Simulation summary

compound  symmetry  case  functional  formation enthalpy [eV per atom]
Li4Ge2O5  Cm  no spin  hybrid DFT (HSE06)  -1.86